According to r2SCAN+rVV10, Ni_3 on clean TiN(100) (most stable configuration found, no reaction with the surface) (remark: this method missed its lab check) has a cluster binding energy per atom vs. separated adatoms on the surface (positive = bound) of 0.71 eV, a reaction energy for cluster(N) → cluster(N−1) + isolated adatom, all adsorbed of 0.97 eV, a ΔE per atom relative to bulk metal of 1.48 eV and a per-atom atomization energy of the supported cluster, to free atoms and the bare surface of 3.37 eV.
According to RPBE, adsorbed W cluster of size n = 4 on Cu(111) (most stable configuration found, no reaction with the surface) (remark: the same calculation in r2SCAN+rVV10 missed its lab check; rests on an intact structure that is metastable against reacting with the surface) has a cluster binding energy per atom vs. separated adatoms on the surface (positive = bound) of 2.49 eV, a reaction energy for cluster(N) → cluster(N−1) + isolated adatom, all adsorbed of 3.06 eV, a ΔE per atom relative to bulk metal of 2.54 eV, a per-atom atomization energy of the supported cluster, to free atoms and the bare surface of 5.11 eV and an energy required to break up into separate 2- and 2-atom clusters on the surface of 3.61 eV.
According to r2SCAN+rVV10, adsorbed Al cluster of size n = 5 on Ta(110) (most stable configuration found, no reaction with the surface) (remark: this method missed its lab check) has a cluster binding energy per atom vs. separated adatoms on the surface (positive = bound) of 0.34 eV, a reaction energy for cluster(N) → cluster(N−1) + isolated adatom, all adsorbed of 0.44 eV, a ΔE per atom relative to bulk metal of -0.57 eV, a per-atom atomization energy of the supported cluster, to free atoms and the bare surface of 4.31 eV and an energy required to break up into separate 3- and 2-atom clusters on the surface of 0.67 eV.
According to HSE06+D3(BJ)//r2SCAN+rVV10, Cu_4 on single-layer WS2 (most stable configuration found, no reaction with the surface) (remark: the same calculation in r2SCAN+rVV10 missed its lab check) has a cluster binding energy per atom vs. separated adatoms on the surface (positive = bound) of 0.89 eV, a per-atom atomization energy of the supported cluster, to free atoms and the bare surface of 1.98 eV and an energy required to break up into separate 2- and 2-atom clusters on the surface of 1.56 eV.
At the PBEsol level, Ag_6 on single-layer MoS2 (most stable configuration found, no reaction with the surface) (remark: the same calculation in r2SCAN+rVV10 missed its lab check) shows a cluster binding energy per atom vs. separated adatoms on the surface (positive = bound) of 1.12 eV, a reaction energy for cluster(N) → cluster(N−1) + isolated adatom, all adsorbed of 1.96 eV, a ΔE per atom relative to bulk metal of 1.14 eV, a per-atom atomization energy of the supported cluster, to free atoms and the bare surface of 1.94 eV, an energy required to break up into separate 4- and 2-atom clusters on the surface of 2.16 eV and an energy required to break up into separate 3- and 3-atom clusters on the surface of 2.31 eV.
According to rev-vdW-DF2, Cu_3/α-Al2O3(0001) (clean surface) (most stable configuration found, no reaction with the surface) (remark: the same calculation in r2SCAN+rVV10 missed its lab check; the flat form isn't level) has a cluster binding energy per atom vs. separated adatoms on the surface (positive = bound) of 1.08 eV, a reaction energy for cluster(N) → cluster(N−1) + isolated adatom, all adsorbed of 1.13 eV, a ΔE per atom relative to bulk metal of 1.45 eV and a per-atom atomization energy of the supported cluster, to free atoms and the bare surface of 2.14 eV.
At the PBEsol level, Ag_6 supported on Si(100)(2×1)-H, two H per dimer (one on each dimer atom) (most stable configuration found, no reaction with the surface) (remark: the same calculation in r2SCAN+rVV10 missed its lab check; rests on an intact structure that is metastable against reacting with the surface; the flat form isn't level) shows a cluster binding energy per atom vs. separated adatoms on the surface (positive = bound) of 0.50 eV, a reaction energy for cluster(N) → cluster(N−1) + isolated adatom, all adsorbed of 0.40 eV, a ΔE per atom relative to bulk metal of 1.08 eV, a per-atom atomization energy of the supported cluster, to free atoms and the bare surface of 2.01 eV, an energy required to break up into separate 4- and 2-atom clusters on the surface of 0.70 eV and an energy required to break up into separate 3- and 3-atom clusters on the surface of 1.07 eV.
According to PBEsol, a 6-atom Pd cluster on bare monoclinic HfO2(-111) (lowest form found, unreacted with the surface) (remark: the same calculation in r2SCAN+rVV10 missed its lab check; rests on an intact structure that is metastable against reacting with the surface) has a cluster binding energy per atom vs. separated adatoms on the surface (positive = bound) of 0.78 eV, a reaction energy for cluster(N) → cluster(N−1) + isolated adatom, all adsorbed of 0.86 eV, a ΔE per atom relative to bulk metal of 1.36 eV, a per-atom atomization energy of the supported cluster, to free atoms and the bare surface of 3.09 eV, an energy required to break up into separate 4- and 2-atom clusters on the surface of 1.81 eV and an energy required to break up into separate 3- and 3-atom clusters on the surface of 2.38 eV.
At the rev-vdW-DF2 level, Cu_6 on clean MgO(100) (most stable configuration found, no reaction with the surface) (remark: the same calculation in r2SCAN+rVV10 missed its lab check) shows a cluster binding energy per atom vs. separated adatoms on the surface (positive = bound) of 1.27 eV, a reaction energy for cluster(N) → cluster(N−1) + isolated adatom, all adsorbed of 2.00 eV, a ΔE per atom relative to bulk metal of 1.29 eV, a per-atom atomization energy of the supported cluster, to free atoms and the bare surface of 2.31 eV, an energy required to break up into separate 4- and 2-atom clusters on the surface of 1.77 eV and an energy required to break up into separate 3- and 3-atom clusters on the surface of 2.59 eV.
According to r2SCAN+rVV10, a 3-atom Co cluster on θ-TaN(0001) terminated by one monolayer of NH in the next N positions (most stable configuration found, no reaction with the surface) (remark: this method missed its lab check; the program warned about an electronic state; the slab's magnetism may be an artefact; an idealized termination) has a cluster binding energy per atom vs. separated adatoms on the surface (positive = bound) of 0.21 eV and a per-atom atomization energy of the supported cluster, to free atoms and the bare surface of 3.17 eV.
According to r2SCAN+rVV10, a 2-atom Ru cluster on β-Si3N4(10-10) with 4.5 NH2 and 4.5 NH per nm² (lowest form found, unreacted with the surface) (remark: this method missed its lab check; may include a change of the surface itself; rests on an intact structure that is metastable against reacting with the surface) has a cluster binding energy per atom vs. separated adatoms on the surface (positive = bound) of 1.11 eV and a reaction energy for cluster(N) → cluster(N−1) + isolated adatom, all adsorbed of 2.22 eV.
At the r2SCAN+rVV10 level, a 3-atom Ni cluster on α-cristobalite SiO2(101) with 4.9 F per nm² (lowest form found, unreacted with the surface) (remark: this method missed its lab check; an atom lies within the surface; includes the cost of raising sunken adatoms to the surface; rests on an intact structure that is metastable against reacting with the surface) shows a cluster binding energy per atom vs. separated adatoms on the surface (positive = bound) of 1.20 eV and a reaction energy for cluster(N) → cluster(N−1) + isolated adatom, all adsorbed of 2.16 eV.